[PBEsol] Ag2Au3Sn in C2: DOS near EF (about ±0.4 eV) = 0.292 states/eV per atom, mixing energy relative to Ag5Sn and Au5Sn in the C2/m structure = -34.72 meV per atom
[WC] AgInSe2 in R-3m, Bi_Se, 12.5% Bi-doped: DOS near EF (about ±0.4 eV) = 0.337 states/eV per atom
[HSE06] MgLa9Sn2 in P4/mmm, neutral La interstitial, 24-atom cell: DOS near EF (about ±0.4 eV) = 0.900 states/eV per atom
[LDA] HfZrTa2Nb2 in Cm: DOS near EF (about ±0.4 eV) = 1.321 states/eV per atom
[PBEsol] MnFe5CoNi5 in P4mm: DOS near EF (about ±0.4 eV) = 0.992 states/eV per atom, degree of spin polarisation around EF = -5.44 %, shear modulus (VRH average) = 114.5 GPa, modulus of elasticity (Hill average) = 292.7 GPa, stiffness matrix element C11 = 428.7 GPa, stiffness matrix element C12 = 49.29 GPa
[r2SCAN+SOC] Mg4IrRh3 in R-3m: DOS near EF (about ±0.4 eV) = 0.703 states/eV per atom
[HSE06] YPt2Cu2 in I4/mmm: DOS near EF (about ±0.4 eV) = 0.234 states/eV per atom
[HSE12s] Fe2Pt5Ge in Pbam, Si substituting for Ge, 1 in 4: DOS near EF (about ±0.4 eV) = 0.155 states/eV per atom, net μ_spin per cell = 0.000 Bohr magnetons, maximum site-projected spin moment = 3.650 Bohr magnetons
[r2SCAN] Pd14CuBi in Amm2, neutral Pd vacancy (site 3 of 7), 32-atom cell: DOS near EF (about ±0.4 eV) = 1.257 states/eV per atom
[LDA] Rh2Cu5 in P-1, Au_Cu (next to 8 Cu and 4 Rh), 1 out of 20: DOS near EF (about ±0.4 eV) = 0.981 states/eV per atom
[HSE06] RhPt4Al5 in P4/m, N_i⁰, 30-atom supercell: DOS near EF (about ±0.4 eV) = 0.221 states/eV per atom
[HSE06] V5W4 in I4/mmm, Ti substituting for V (8-fold site), 1 in 15: DOS near EF (about ±0.4 eV) = 0.848 states/eV per atom
[PBEsol] Yb2MnS4 in I41/amd, P substituting for S, 1 in 16 (remark: 4f moments left out): DOS near EF (about ±0.4 eV) = 0.144 states/eV per atom, degree of spin polarisation around EF = 92.92 %, net μ_spin per cell = 19 Bohr magnetons, maximum site-projected spin moment = 4.194 Bohr magnetons
[PBEsol] La8SnBi4Te3 in R-3m: DOS near EF (about ±0.4 eV) = 0.370 states/eV per atom
[r2SCAN] TbNi2Si2 in I4/mmm: DOS near EF (about ±0.4 eV) = 0.733 states/eV per atom, degree of spin polarisation around EF = -27.30 %, maximum site-projected spin moment = 6.084 Bohr magnetons
[PBEsol] ScHf2Mn9 in C2/m, O_i⁰, 36-atom supercell (remark: doubtful: it relaxed to a cell whose proportions differ from the given one's by over 8%): DOS near EF (about ±0.4 eV) = 1.209 states/eV per atom, degree of spin polarisation around EF = 3.63 %, net μ_spin per cell = 3.466 Bohr magnetons, maximum site-projected spin moment = 1.510 Bohr magnetons
[PBEsol] SrY3Zn4 in P4/mmm, H_i⁰, 32-atom supercell: DOS near EF (about ±0.4 eV) = 0.784 states/eV per atom
[AM05] SrCa2YSe4 in P2/m, neutral Sr interstitial, 32-atom cell: DOS near EF (about ±0.4 eV) = 0.339 states/eV per atom
[PBEsol] Zr4NbC5 in R-3m, N_C (site 1 of 3), 2.86% N-doped: DOS near EF (about ±0.4 eV) = 0.237 states/eV per atom
[r2SCAN] MoPt6Pd in P4/mmm: DOS near EF (about ±0.4 eV) = 0.981 states/eV per atom
[PBEsol] Zr6NiGe2 in P-62m: DOS near EF (about ±0.4 eV) = 1.045 states/eV per atom
[HSE06] ScPd5In2 in I4/mmm, neutral In vacancy, 32-atom cell: DOS near EF (about ±0.4 eV) = 0.304 states/eV per atom
[LDA] Ca5NbN4F2 in Amm2, neutral F vacancy, 36-atom cell: DOS near EF (about ±0.4 eV) = 0.133 states/eV per atom
[MS-PBEl] ordered Hf2Se0.5S0.5 in P-6m2, Cl_S, 1 out of 4: DOS near EF (about ±0.4 eV) = 0.525 states/eV per atom